Relaxed structures from a DFT study of these cases:
- a 2-atom Co cluster on α-cristobalite SiO2(101) with 4.9 Cl per nm²
- a single Co adatom on α-cristobalite SiO2(101) with 4.9 Cl per nm²
- a 3-atom Co cluster on α-cristobalite SiO2(101) with 4.9 Cl per nm²
- a 4-atom Co cluster on α-cristobalite SiO2(101) with 4.9 Cl per nm²
- a 5-atom Co cluster on α-cristobalite SiO2(101) with 4.9 Cl per nm²
- a 6-atom Co cluster on α-cristobalite SiO2(101) with 4.9 Cl per nm²

They can include metastable forms and reference structures, such as a clean host or a free molecule. Learned potentials proposed many of the starting structures, and made any amorphous part.

A slab (Cl8Co4H8O56Si32, net moment 10 μB), relaxed in PBEsol with the first 40 atoms held:
108
Lattice="12.8567 0 0 -2.0524 12.6918 0 0 0 27.2" pbc="T T F"
H 7.08 2.814 2
H 3.353 5.987 2
H -0.375 9.16 2
H 8.755 12.333 2
H 1.73 0.184 2.474
H 10.859 3.357 2.474
H 7.132 6.53 2.474
H 3.405 9.703 2.474
O 5.86 1.102 3.332
O 2.133 4.275 3.332
O 11.262 7.448 3.332
O 7.535 10.621 3.332
Si 6.589 2.542 3.355
Si 2.862 5.715 3.355
Si -0.866 8.888 3.355
Si 8.264 12.061 3.355
Si 2.254 0.294 3.843
O 9.267 0.518 3.774
Si 11.383 3.467 3.843
O 5.539 3.691 3.774
Si 7.656 6.64 3.843
O 1.812 6.864 3.774
Si 3.929 9.813 3.843
O 10.941 10.037 3.774
O 0 2.816 3.898
O 9.129 5.989 3.898
O 5.402 9.162 3.898
O 1.675 12.335 3.898
Si 5.232 0.017 4.345
O 2.383 1.84 4.29
Si 1.505 3.19 4.345
O 11.512 5.013 4.29
Si 10.634 6.363 4.345
O 7.785 8.186 4.29
Si 6.907 9.536 4.345
O 4.058 11.359 4.29
O 7.806 2.578 4.414
O 4.078 5.75 4.414
O 0.351 8.923 4.414
O 9.48 12.096 4.414
Si 9.107 1.718 4.856
O 10.414 2.676 4.883
Si 5.379 4.891 4.856
O 6.686 5.849 4.883
Si 1.652 8.064 4.856
O 2.959 9.022 4.882
Si 10.781 11.237 4.856
O -0.769 12.195 4.882
O 5.266 0.643 5.846
O 1.536 3.809 5.849
O 10.664 6.984 5.847
O 6.936 10.156 5.848
O 8.908 1.12 6.348
O 5.179 4.294 6.348
O 1.452 7.463 6.346
O 10.578 10.638 6.347
Si 4.767 0.389 7.366
O 0.298 2.129 7.435
Si 1.041 3.565 7.373
O 9.436 5.302 7.436
Si 10.173 6.74 7.372
O 5.713 8.472 7.44
Si 6.447 9.911 7.373
O 1.98 11.641 7.411
O 11.041 0.603 7.844
Si 9.57 1.282 7.823
O 3.718 1.549 7.793
O 7.318 3.779 7.837
Si 5.844 4.453 7.823
O -0.003 4.73 7.795
O 3.591 6.951 7.836
Si 2.118 7.628 7.82
O 9.125 7.902 7.796
O -0.136 10.121 7.827
Si -1.608 10.798 7.819
O 5.398 11.072 7.797
O 9.734 2.838 8.242
O 6.004 6.008 8.248
O 2.28 9.185 8.234
O -1.448 12.356 8.236
O 6.013 0.469 8.4
Si 12.527 0.976 8.378
O 2.291 3.642 8.403
Si 8.801 4.152 8.377
O 11.425 6.824 8.398
Si 5.072 7.323 8.379
O 7.7 9.998 8.398
Si 1.346 10.5 8.368
O 8.615 0.527 8.889
Si 3.571 2.761 8.863
O 4.895 3.689 8.886
Si -0.154 5.942 8.865
O 1.17 6.87 8.888
Si 8.976 9.115 8.865
O 10.302 10.041 8.888
Si 5.243 12.286 8.864
Cl 12.464 1.564 10.314
Cl 8.729 4.742 10.312
Cl 4.996 7.918 10.314
Cl 1.282 11.107 10.297
Cl 3.302 2.065 10.745
Cl -0.438 5.254 10.741
Cl 8.69 8.428 10.742
Cl 4.961 11.59 10.747
Co 3.175 11.877 13.419
Co 3.327 0.088 13.555
Co 2.766 9.825 13.693
Co 0.858 10.722 13.761

A slab (Cl8Co4H8O56Si32, net moment 10 μB), relaxed in rev-vdW-DF2 with the first 40 atoms held:
108
Lattice="12.8567 0 0 -2.0524 12.6918 0 0 0 27.2" pbc="T T F"
H 7.08 2.814 2
H 3.353 5.987 2
H -0.375 9.16 2
H 8.755 12.333 2
H 1.73 0.184 2.474
H 10.859 3.357 2.474
H 7.132 6.53 2.474
H 3.405 9.703 2.474
O 5.86 1.102 3.332
O 2.133 4.275 3.332
O 11.262 7.448 3.332
O 7.535 10.621 3.332
Si 6.589 2.542 3.355
Si 2.862 5.715 3.355
Si -0.866 8.888 3.355
Si 8.264 12.061 3.355
Si 2.254 0.294 3.843
O 9.267 0.518 3.774
Si 11.383 3.467 3.843
O 5.539 3.691 3.774
Si 7.656 6.64 3.843
O 1.812 6.864 3.774
Si 3.929 9.813 3.843
O 10.941 10.037 3.774
O 0 2.816 3.898
O 9.129 5.989 3.898
O 5.402 9.162 3.898
O 1.675 12.335 3.898
Si 5.232 0.017 4.345
O 2.383 1.84 4.29
Si 1.505 3.19 4.345
O 11.512 5.013 4.29
Si 10.634 6.363 4.345
O 7.785 8.186 4.29
Si 6.907 9.536 4.345
O 4.058 11.359 4.29
O 7.806 2.578 4.414
O 4.078 5.75 4.414
O 0.351 8.923 4.414
O 9.48 12.096 4.414
Si 9.105 1.715 4.862
O 10.415 2.675 4.892
Si 5.377 4.888 4.861
O 6.688 5.848 4.892
Si 1.65 8.061 4.861
O 2.96 9.021 4.892
Si 10.779 11.234 4.861
O -0.767 12.194 4.892
O 5.27 0.659 5.844
O 1.536 3.822 5.848
O 10.666 6.997 5.847
O 6.94 10.168 5.847
O 8.9 1.099 6.349
O 5.17 4.274 6.349
O 1.443 7.442 6.347
O 10.566 10.618 6.347
Si 4.759 0.396 7.362
O 0.3 2.125 7.426
Si 1.033 3.572 7.372
O 9.438 5.297 7.424
Si 10.165 6.747 7.371
O 5.716 8.466 7.429
Si 6.44 9.918 7.371
O 1.981 11.637 7.387
O 11.052 0.569 7.828
Si 9.58 1.259 7.82
O 3.697 1.549 7.791
O 7.329 3.746 7.816
Si 5.854 4.43 7.818
O -0.022 4.731 7.796
O 3.601 6.918 7.816
Si 2.128 7.606 7.816
O 9.105 7.902 7.797
O -0.127 10.087 7.799
Si -1.599 10.776 7.813
O 5.378 11.073 7.791
O 9.76 2.823 8.221
O 6.03 5.993 8.229
O 2.308 9.172 8.211
O -1.42 12.341 8.213
Si 1.358 10.481 8.338
O 6.001 0.477 8.409
Si 12.54 0.955 8.361
O 2.283 3.655 8.409
Si 8.813 4.132 8.359
O 11.415 6.836 8.407
Si 5.084 7.303 8.363
O 7.69 10.01 8.406
O 8.617 0.52 8.894
Si 3.561 2.763 8.869
O 4.9 3.679 8.891
Si -0.163 5.947 8.872
O 1.174 6.864 8.895
Si 8.967 9.118 8.872
O 10.306 10.033 8.893
Si 5.233 12.287 8.869
Cl 12.463 1.532 10.31
Cl 8.723 4.716 10.305
Cl 4.987 7.892 10.308
Cl 1.27 11.092 10.272
Cl 3.288 2.059 10.753
Cl -0.447 5.249 10.755
Cl 8.681 8.422 10.755
Cl 4.954 11.576 10.751
Co 2.927 11.615 13.578
Co 2.505 9.53 13.736
Co 0.998 12.509 13.711
Co 0.57 10.423 13.805

A slab (Cl8Co4H8O56Si32, net moment 6 μB), relaxed in PBEsol with the first 40 atoms held:
108
Lattice="12.8567 0 0 -2.0524 12.6918 0 0 0 27.2" pbc="T T F"
H 7.08 2.814 2
H 3.353 5.987 2
H -0.375 9.16 2
H 8.755 12.333 2
H 1.73 0.184 2.474
H 10.859 3.357 2.474
H 7.132 6.53 2.474
H 3.405 9.703 2.474
O 5.86 1.102 3.332
O 2.133 4.275 3.332
O 11.262 7.448 3.332
O 7.535 10.621 3.332
Si 6.589 2.542 3.355
Si 2.862 5.715 3.355
Si -0.866 8.888 3.355
Si 8.264 12.061 3.355
Si 2.254 0.294 3.843
O 9.267 0.518 3.774
Si 11.383 3.467 3.843
O 5.539 3.691 3.774
Si 7.656 6.64 3.843
O 1.812 6.864 3.774
Si 3.929 9.813 3.843
O 10.941 10.037 3.774
O 0 2.816 3.898
O 9.129 5.989 3.898
O 5.402 9.162 3.898
O 1.675 12.335 3.898
Si 5.232 0.017 4.345
O 2.383 1.84 4.29
Si 1.505 3.19 4.345
O 11.512 5.013 4.29
Si 10.634 6.363 4.345
O 7.785 8.186 4.29
Si 6.907 9.536 4.345
O 4.058 11.359 4.29
O 7.806 2.578 4.414
O 4.078 5.75 4.414
O 0.351 8.923 4.414
O 9.48 12.096 4.414
Si 5.38 4.895 4.837
Si 9.105 1.717 4.857
O 10.412 2.679 4.882
O 6.688 5.848 4.882
Si 1.653 8.064 4.859
O 2.958 9.024 4.882
Si 10.778 11.237 4.853
O -0.769 12.194 4.882
O 1.582 3.828 5.848
O 5.299 0.601 5.861
O 10.648 6.96 5.856
O 6.895 10.142 5.854
O 5.174 4.268 6.312
O 10.559 10.635 6.339
O 8.907 1.133 6.353
O 1.471 7.468 6.356
Si 4.815 0.416 7.394
O 0.425 2.126 7.421
Si 1.105 3.586 7.378
Si 10.2 6.764 7.399
Si 6.436 10.054 7.416
O 1.975 11.708 7.544
O 9.484 5.322 7.573
O 5.673 8.641 7.645
O 11.151 0.657 7.685
O 3.808 1.657 7.717
Si 5.89 4.534 7.737
O -0.11 10.108 7.719
Si 9.649 1.256 7.79
O 7.341 3.804 7.754
O 0.036 4.728 7.801
O 3.635 6.992 7.827
Si 2.152 7.645 7.824
O 9.152 7.926 7.807
Si -1.579 10.786 7.787
O 5.479 11.285 7.797
O 6.106 6.106 8.03
O 9.76 2.823 8.242
O -1.385 12.342 8.202
Si 12.604 0.971 8.316
O 2.275 9.2 8.253
Si 8.801 4.105 8.371
O 11.491 6.868 8.373
Si 5.114 7.343 8.4
O 7.768 10.092 8.356
Si 1.321 10.497 8.39
O 6.022 0.544 8.484
O 2.323 3.662 8.46
Si 3.677 2.847 8.802
Si 8.995 9.167 8.846
O 8.849 0.393 8.891
O 4.915 3.882 8.852
Si -0.115 5.957 8.854
O 1.227 6.854 8.896
O 10.358 10.041 8.889
Si 5.203 12.267 9.14
Cl 12.47 1.535 10.261
Cl 4.344 10.747 10.349
Cl 0.987 11.003 10.324
Cl 8.591 4.683 10.368
Cl 5.066 7.481 10.418
Co 5.97 1.46 10.492
Co 8.268 0.803 10.673
Cl 3.725 2.005 10.687
Cl -0.464 5.268 10.724
Cl 8.664 8.484 10.723
Co 7.478 2.901 11.149
Co 7.101 1.141 12.415

A slab (Cl8Co4H8O56Si32, net moment 6 μB), relaxed in rev-vdW-DF2 with the first 40 atoms held:
108
Lattice="12.8567 0 0 -2.0524 12.6918 0 0 0 27.2" pbc="T T F"
H 7.08 2.814 2
H 3.353 5.987 2
H -0.375 9.16 2
H 8.755 12.333 2
H 1.73 0.184 2.474
H 10.859 3.357 2.474
H 7.132 6.53 2.474
H 3.405 9.703 2.474
O 5.86 1.102 3.332
O 2.133 4.275 3.332
O 11.262 7.448 3.332
O 7.535 10.621 3.332
Si 6.589 2.542 3.355
Si 2.862 5.715 3.355
Si -0.866 8.888 3.355
Si 8.264 12.061 3.355
Si 2.254 0.294 3.843
O 9.267 0.518 3.774
Si 11.383 3.467 3.843
O 5.539 3.691 3.774
Si 7.656 6.64 3.843
O 1.812 6.864 3.774
Si 3.929 9.813 3.843
O 10.941 10.037 3.774
O 0 2.816 3.898
O 9.129 5.989 3.898
O 5.402 9.162 3.898
O 1.675 12.335 3.898
Si 5.232 0.017 4.345
O 2.383 1.84 4.29
Si 1.505 3.19 4.345
O 11.512 5.013 4.29
Si 10.634 6.363 4.345
O 7.785 8.186 4.29
Si 6.907 9.536 4.345
O 4.058 11.359 4.29
O 7.806 2.578 4.414
O 4.078 5.75 4.414
O 0.351 8.923 4.414
O 9.48 12.096 4.414
Si 5.378 4.891 4.844
Si 9.103 1.714 4.862
O 10.413 2.678 4.891
O 6.689 5.846 4.89
Si 1.651 8.061 4.865
O 2.959 9.023 4.892
Si 10.777 11.233 4.859
O -0.768 12.193 4.891
O 1.575 3.845 5.844
O 10.659 6.989 5.85
O 5.298 0.617 5.861
O 6.897 10.144 5.857
O 5.17 4.243 6.314
O 10.55 10.613 6.339
O 8.899 1.115 6.354
O 1.46 7.447 6.356
Si 4.806 0.407 7.392
O 0.423 2.115 7.401
Si 1.082 3.59 7.369
Si 10.186 6.77 7.384
Si 6.425 10.049 7.417
O 9.479 5.311 7.5
O 1.978 11.681 7.508
O 5.677 8.619 7.646
O 11.156 0.62 7.678
O 3.769 1.63 7.731
Si 5.897 4.493 7.74
O -0.107 10.07 7.709
Si 9.655 1.236 7.787
O 7.351 3.761 7.756
O -0.004 4.718 7.799
O 3.638 6.954 7.812
Si 2.154 7.616 7.823
O 9.121 7.917 7.806
Si -1.575 10.759 7.785
O 5.454 11.277 7.788
O 6.119 6.07 8.029
O 9.789 2.812 8.223
O 2.291 9.176 8.247
O -1.365 12.322 8.182
Si 12.615 0.949 8.299
Si 8.825 4.096 8.331
O 2.308 3.679 8.448
O 11.462 6.863 8.387
Si 5.12 7.309 8.392
O 7.754 10.099 8.369
Si 1.33 10.473 8.37
O 5.997 0.534 8.502
Si 3.645 2.837 8.801
O 8.839 0.401 8.898
O 4.923 3.828 8.855
Si -0.138 5.949 8.861
O 1.217 6.834 8.896
Si 8.978 9.162 8.853
O 10.355 10.024 8.892
Si 5.196 12.265 9.141
Cl 12.483 1.517 10.253
Cl 8.646 4.714 10.328
Cl 0.989 11.008 10.306
Cl 5.051 7.416 10.421
Cl 4.373 10.711 10.363
Co 5.962 1.498 10.61
Co 8.257 0.792 10.71
Cl 3.619 2.022 10.706
Cl -0.479 5.249 10.737
Cl 8.645 8.469 10.734
Co 7.523 2.923 11.241
Co 7.12 1.147 12.51

A slab (Cl8Co5H8O56Si32, net moment 11 μB), relaxed in r2SCAN+rVV10 with the first 40 atoms held:
109
Lattice="12.8567 0 0 -2.0524 12.6918 0 0 0 27.2" pbc="T T F"
H 7.08 2.814 2
H 3.353 5.987 2
H -0.375 9.16 2
H 8.755 12.333 2
H 1.73 0.184 2.474
H 10.859 3.357 2.474
H 7.132 6.53 2.474
H 3.405 9.703 2.474
O 5.86 1.102 3.332
O 2.133 4.275 3.332
O 11.262 7.448 3.332
O 7.535 10.621 3.332
Si 6.589 2.542 3.355
Si 2.862 5.715 3.355
Si -0.866 8.888 3.355
Si 8.264 12.061 3.355
Si 2.254 0.294 3.843
O 9.267 0.518 3.774
Si 11.383 3.467 3.843
O 5.539 3.691 3.774
Si 7.656 6.64 3.843
O 1.812 6.864 3.774
Si 3.929 9.813 3.843
O 10.941 10.037 3.774
O 0 2.816 3.898
O 9.129 5.989 3.898
O 5.402 9.162 3.898
O 1.675 12.335 3.898
Si 5.232 0.017 4.345
O 2.383 1.84 4.29
Si 1.505 3.19 4.345
O 11.512 5.013 4.29
Si 10.634 6.363 4.345
O 7.785 8.186 4.29
Si 6.907 9.536 4.345
O 4.058 11.359 4.29
O 7.806 2.578 4.414
O 4.078 5.75 4.414
O 0.351 8.923 4.414
O 9.48 12.096 4.414
Si 9.103 1.719 4.84
Si 5.375 4.891 4.842
Si 1.648 8.064 4.841
O 10.407 2.673 4.866
O 6.679 5.847 4.866
O 2.952 9.019 4.866
Si 10.781 11.237 4.851
O -0.775 12.197 4.865
O 5.273 0.651 5.834
O 1.528 3.834 5.83
O 10.67 6.981 5.835
O 6.927 10.16 5.838
O 8.898 1.105 6.315
O 5.168 4.282 6.319
O 1.437 7.455 6.317
O 10.618 10.648 6.346
Si 4.752 0.373 7.336
O 0.271 2.121 7.319
Si 1.012 3.561 7.334
Si 10.143 6.722 7.335
Si 6.399 9.893 7.338
O 1.963 11.624 7.318
O 9.396 5.293 7.378
O 5.662 8.459 7.361
O 9.088 7.883 7.72
O 11.01 0.615 7.824
Si 9.536 1.277 7.788
O 3.704 1.521 7.771
O 7.287 3.771 7.81
Si 5.816 4.438 7.791
O -0.032 4.702 7.796
O 3.563 6.932 7.798
Si 2.094 7.603 7.786
Si -1.625 10.804 7.841
O 5.372 11.056 7.775
O -0.145 10.169 7.92
O 9.701 2.834 8.175
O 5.969 5.996 8.191
O 2.255 9.161 8.182
O -1.507 12.369 8.234
Si 12.498 1.002 8.289
Si 8.773 4.142 8.318
Si 5.046 7.311 8.311
Si 1.378 10.499 8.314
O 5.973 0.415 8.39
O 2.252 3.591 8.364
O 11.379 6.783 8.369
O 7.635 9.937 8.375
O 8.569 0.531 8.828
Si 3.542 2.739 8.827
O 4.852 3.677 8.831
Si -0.189 5.935 8.84
O 1.139 6.844 8.83
Si 8.921 9.074 8.797
O 10.243 9.992 8.822
Si 5.223 12.267 8.841
Cl 12.483 1.809 10.178
Cl 8.725 4.728 10.249
Cl 4.992 7.942 10.229
Cl 1.589 11.23 10.209
Cl 8.674 8.26 10.645
Cl 3.265 2.055 10.701
Cl -0.446 5.266 10.726
Cl 5.029 11.583 10.724
Co 10.317 10.105 11.388
Co 10.732 12.392 11.369
Co -0.773 8.536 11.698
Co -0.405 10.797 11.667
Co 8.572 11.634 11.734

A slab (Cl8Co5H8O56Si32, net moment 11 μB), relaxed in r2SCAN+rVV10 with the first 40 atoms held:
109
Lattice="12.8567 0 0 -2.0524 12.6918 0 0 0 27.2" pbc="T T F"
H 7.08 2.814 2
H 3.353 5.987 2
H -0.375 9.16 2
H 8.755 12.333 2
H 1.73 0.184 2.474
H 10.859 3.357 2.474
H 7.132 6.53 2.474
H 3.405 9.703 2.474
O 5.86 1.102 3.332
O 2.133 4.275 3.332
O 11.262 7.448 3.332
O 7.535 10.621 3.332
Si 6.589 2.542 3.355
Si 2.862 5.715 3.355
Si -0.866 8.888 3.355
Si 8.264 12.061 3.355
Si 2.254 0.294 3.843
O 9.267 0.518 3.774
Si 11.383 3.467 3.843
O 5.539 3.691 3.774
Si 7.656 6.64 3.843
O 1.812 6.864 3.774
Si 3.929 9.813 3.843
O 10.941 10.037 3.774
O 0 2.816 3.898
O 9.129 5.989 3.898
O 5.402 9.162 3.898
O 1.675 12.335 3.898
Si 5.232 0.017 4.345
O 2.383 1.84 4.29
Si 1.505 3.19 4.345
O 11.512 5.013 4.29
Si 10.634 6.363 4.345
O 7.785 8.186 4.29
Si 6.907 9.536 4.345
O 4.058 11.359 4.29
O 7.806 2.578 4.414
O 4.078 5.75 4.414
O 0.351 8.923 4.414
O 9.48 12.096 4.414
Si 9.103 1.718 4.843
Si 5.376 4.893 4.842
Si 1.652 8.065 4.847
Si 10.778 11.237 4.842
O 10.407 2.674 4.867
O 6.681 5.846 4.867
O 2.953 9.023 4.865
O -0.775 12.194 4.866
O 5.245 0.647 5.838
O 1.524 3.827 5.832
O 10.665 6.992 5.836
O 6.944 10.164 5.837
O 8.905 1.1 6.318
O 5.172 4.291 6.323
O 1.482 7.464 6.334
O 10.579 10.624 6.318
O 0.312 2.061 7.324
Si 1.031 3.504 7.332
O 9.446 5.245 7.338
Si 10.151 6.696 7.335
O 5.755 8.401 7.334
Si 6.454 9.86 7.345
Si 4.767 0.34 7.35
O 2.011 11.58 7.36
O 11.044 0.574 7.793
Si 9.57 1.235 7.785
O 3.697 1.447 7.841
O 7.331 3.753 7.763
Si 5.854 4.402 7.783
O -0.035 4.621 7.812
O 3.611 6.972 7.838
Si 2.127 7.605 7.814
O 9.105 7.831 7.795
O -0.133 10.106 7.784
Si -1.609 10.76 7.783
O 5.394 10.984 7.813
O 9.724 2.789 8.2
O 5.991 5.947 8.238
O -1.466 12.311 8.208
Si 12.532 0.942 8.297
O 2.288 3.554 8.339
Si 8.811 4.112 8.294
Si 5.113 7.289 8.315
O 2.251 9.148 8.257
Si 1.344 10.474 8.326
O 6.03 0.407 8.351
O 11.392 6.738 8.369
O 7.697 9.923 8.376
O 8.624 0.456 8.827
Si 3.573 2.723 8.829
O 4.938 3.566 8.805
Si -0.178 5.883 8.804
O 1.138 6.798 8.8
Si 8.98 9.062 8.842
O 10.303 9.979 8.822
Si 5.247 12.23 8.839
Cl 12.496 1.621 10.201
Cl 8.75 4.758 10.208
Cl 5.267 8.113 10.193
Cl 1.252 11.158 10.224
Cl -0.418 5.268 10.745
Cl 8.759 8.399 10.729
Cl 4.956 11.602 10.729
Cl 3.316 2.079 10.757
Co 1.794 6.022 11.281
Co 3.448 4.432 11.441
Co 3.926 6.706 11.463
Co 2.174 7.749 12.702
Co 3.002 5.709 13.37

A slab (Cl8Co5H8O56Si32, net moment 9 μB), relaxed in r2SCAN+rVV10 with the first 40 atoms held:
109
Lattice="12.8567 0 0 -2.0524 12.6918 0 0 0 27.2" pbc="T T F"
H 7.08 2.814 2
H 3.353 5.987 2
H -0.375 9.16 2
H 8.755 12.333 2
H 1.73 0.184 2.474
H 10.859 3.357 2.474
H 7.132 6.53 2.474
H 3.405 9.703 2.474
O 5.86 1.102 3.332
O 2.133 4.275 3.332
O 11.262 7.448 3.332
O 7.535 10.621 3.332
Si 6.589 2.542 3.355
Si 2.862 5.715 3.355
Si -0.866 8.888 3.355
Si 8.264 12.061 3.355
Si 2.254 0.294 3.843
O 9.267 0.518 3.774
Si 11.383 3.467 3.843
O 5.539 3.691 3.774
Si 7.656 6.64 3.843
O 1.812 6.864 3.774
Si 3.929 9.813 3.843
O 10.941 10.037 3.774
O 0 2.816 3.898
O 9.129 5.989 3.898
O 5.402 9.162 3.898
O 1.675 12.335 3.898
Si 5.232 0.017 4.345
O 2.383 1.84 4.29
Si 1.505 3.19 4.345
O 11.512 5.013 4.29
Si 10.634 6.363 4.345
O 7.785 8.186 4.29
Si 6.907 9.536 4.345
O 4.058 11.359 4.29
O 7.806 2.578 4.414
O 4.078 5.75 4.414
O 0.351 8.923 4.414
O 9.48 12.096 4.414
Si 9.104 1.719 4.846
Si 5.378 4.902 4.838
Si 1.645 8.062 4.842
Si 10.776 11.235 4.848
O 10.407 2.676 4.868
O 6.689 5.842 4.862
O 2.946 9.021 4.865
O -0.777 12.193 4.866
O 5.266 0.659 5.835
O 1.557 3.826 5.832
O 10.678 6.988 5.837
O 6.954 10.142 5.836
O 8.918 1.119 6.332
O 5.184 4.324 6.329
O 1.42 7.453 6.325
O 10.581 10.634 6.336
Si 4.826 0.287 7.343
O 2.071 11.531 7.29
O 0.422 2.071 7.384
Si 1.154 3.504 7.355
Si 10.351 6.722 7.391
O 5.988 8.277 7.446
Si 6.543 9.774 7.357
O 9.766 5.228 7.542
O 3.756 7.039 7.48
O 7.462 3.944 7.611
Si 2.279 7.595 7.688
O -0.099 10.117 7.736
O 11.097 0.626 7.766
Si 9.591 1.214 7.798
Si 5.924 4.422 7.756
Si -1.577 10.764 7.789
O 5.44 10.871 7.815
O 3.736 1.342 7.905
O 0.127 4.629 7.889
O 9.271 7.792 7.912
O 2.277 9.119 8.202
O -1.437 12.313 8.224
O 6.098 0.316 8.334
Si 12.579 0.953 8.31
O 9.688 2.747 8.297
O 2.467 3.554 8.3
Si 8.888 4.14 8.335
O 11.713 6.878 8.265
O 7.847 9.973 8.3
Si 1.386 10.448 8.264
O 5.884 5.878 8.449
Si 5.05 7.388 8.51
O 5.159 3.368 8.723
O 8.687 0.351 8.811
Si 3.714 2.676 8.812
Si 0.023 5.927 8.83
O 1.466 6.711 8.84
Si 5.309 12.124 8.818
Si 9.055 9.079 8.871
O 10.399 9.971 8.878
Cl 12.51 1.615 10.225
Cl 1.325 11.129 10.17
Cl 8.611 4.719 10.261
Co 5.063 5.753 10.428
Co 2.832 6.351 10.4
Co 4.583 8.038 10.591
Cl 5.019 11.456 10.701
Cl 3.395 2.089 10.779
Cl -0.333 5.426 10.752
Cl 8.645 8.484 10.754
Co 3.576 4.353 11.395
Co 4.055 6.507 12.338
Cl 4.331 8.691 12.772

A slab (Cl8Co5H8O56Si32, net moment 9 μB), relaxed in r2SCAN+rVV10 with the first 40 atoms held:
109
Lattice="12.8567 0 0 -2.0524 12.6918 0 0 0 27.2" pbc="T T F"
H 7.08 2.814 2
H 3.353 5.987 2
H -0.375 9.16 2
H 8.755 12.333 2
H 1.73 0.184 2.474
H 10.859 3.357 2.474
H 7.132 6.53 2.474
H 3.405 9.703 2.474
O 5.86 1.102 3.332
O 2.133 4.275 3.332
O 11.262 7.448 3.332
O 7.535 10.621 3.332
Si 6.589 2.542 3.355
Si 2.862 5.715 3.355
Si -0.866 8.888 3.355
Si 8.264 12.061 3.355
Si 2.254 0.294 3.843
O 9.267 0.518 3.774
Si 11.383 3.467 3.843
O 5.539 3.691 3.774
Si 7.656 6.64 3.843
O 1.812 6.864 3.774
Si 3.929 9.813 3.843
O 10.941 10.037 3.774
O 0 2.816 3.898
O 9.129 5.989 3.898
O 5.402 9.162 3.898
O 1.675 12.335 3.898
Si 5.232 0.017 4.345
O 2.383 1.84 4.29
Si 1.505 3.19 4.345
O 11.512 5.013 4.29
Si 10.634 6.363 4.345
O 7.785 8.186 4.29
Si 6.907 9.536 4.345
O 4.058 11.359 4.29
O 7.806 2.578 4.414
O 4.078 5.75 4.414
O 0.351 8.923 4.414
O 9.48 12.096 4.414
Si 9.105 1.718 4.846
Si 1.65 8.068 4.841
Si 10.777 11.246 4.838
O 10.404 2.679 4.863
Si 5.374 4.888 4.85
O 6.678 5.847 4.864
O 2.954 9.022 4.869
O -0.766 12.182 4.865
O 5.251 0.646 5.832
O 1.596 3.82 5.821
O 6.925 10.153 5.841
O 10.666 6.952 5.862
O 8.918 1.106 6.325
O 5.167 4.283 6.326
O 1.44 7.507 6.341
O 10.541 10.677 6.328
Si 4.73 0.447 7.344
O 0.228 2.116 7.295
Si 0.998 3.525 7.28
O 9.304 5.313 7.386
Si 10.116 6.707 7.362
O 5.677 8.479 7.412
Si 6.415 9.915 7.352
O 1.962 11.675 7.412
O -0.035 4.739 7.602
Si 9.581 1.272 7.794
O 3.684 1.591 7.752
Si 5.748 4.427 7.83
Si 2.067 7.647 7.822
O 9.15 7.928 7.779
O -0.195 10.161 7.778
Si -1.661 10.862 7.787
O 5.377 11.079 7.768
O 11.051 0.625 7.851
O 7.226 3.76 7.89
O 3.541 7.006 7.86
O 9.674 2.845 8.183
O 5.931 5.997 8.202
O -1.434 12.407 8.224
Si 8.727 4.139 8.335
Si 5.048 7.329 8.349
O 2.177 9.199 8.289
Si 1.28 10.529 8.288
O 5.988 0.485 8.359
O 2.163 3.612 8.411
O 11.329 6.681 8.449
O 7.662 9.977 8.378
Si 12.516 1.105 8.486
Si -0.175 5.861 8.737
O 8.595 0.526 8.839
O 1.083 6.857 8.83
Si 8.961 9.14 8.835
Si 5.217 12.308 8.812
O 4.751 3.715 8.858
O 10.256 10.102 8.851
Si 3.469 2.683 8.997
Co 1.579 0.435 10.088
Co 1.226 2.756 10.197
Cl 1.087 11.232 10.24
Cl 8.762 4.748 10.269
Cl 5.02 7.937 10.279
Cl -0.23 4.873 10.554
Co 12.303 1.447 10.679
Cl 8.712 8.44 10.708
Cl 4.898 11.618 10.685
Co 3.175 1.893 11.071
Co 1.189 1.258 12.285
Cl 11.846 1.463 12.817
Cl 3.264 1.126 13.141
